Calculated properties

At the r2SCAN level, Nb4W3Mo4 [C2/m] shows a density of states at the Fermi level with spin-orbit coupling of 0.45 per eV per atom. At the r²SCAN+rVV10 level, C₂₄H₃₀B₂N₂O₂ [#2] shows a ∂Eg/∂p of 11.9 meV/GPa, a theoretical ∂Eg/∂(ln V) of -0.14 eV, a theoretical derivative of the smallest direct gap with respect to ln V of -0.14 eV and a B of 12.0 GPa. According to r2SCAN, V3Mo3Si2 [Pmm2] has a resistivity × MFP, worst axis of 25.4 ×10⁻¹⁶ Ω m². According to r²SCAN+U, the gadolinium molybdenum oxide Gd₅Mo₂O₁₂ [#1] has a hole effective mass along a direction 4° from [101̄] of 12 mₑ and an effective hole mass at 16 degrees from the direction perpendicular to the a–c plane of 17 mₑ. At the r2SCAN level, the zirconium aluminum silicide Zr₄Al₁₁Si [#47] shows a real relative permittivity (n² − k²) at 633 nm of 5.8 and an imaginary dielectric function ε2(633 nm) of 33. At the r²SCAN+rVV10 level, the indium aluminum tin selenide InAl₂SnSe₆ [#15] shows an EFG Vzz (In) of -8.94 ×10²¹ V/m², an In quadrupolar asymmetry parameter ηQ of 0.17, an absolute value of eQV_zz/h at the indium nucleus of 167 MHz, a highest pure quadrupole resonance frequency of indium of 27.7 MHz, an EFG Vzz (Al) of 0.68 ×10²¹ V/m² and an Al quadrupolar asymmetry parameter ηQ of 0.85. At the r²SCAN + SOC level, the rubidium vanadium arsenide Rb₂VAs₂ [#72] shows a magnetocrystalline anisotropy constant of 0.43 MJ/m³ and an anisotropy energy E_ani of 0.43 meV per magnetic atom. At the r²SCAN+U level, Fr₂CuCr₄O₁₄·2H₂O [#2] shows a density-of-states mass of conduction electrons of 12 mₑ, an effective density of states in the conduction band at 300 K of 1.1e+21 cm^-3, an energy separation to the next conduction band of the same spin of 0.59 eV, a spin splitting between the conduction band edges of 0.62 eV, a hole density-of-states effective mass of 11 mₑ and a valence band effective density of states Nv at 300 K of 9.6e+20 cm^-3.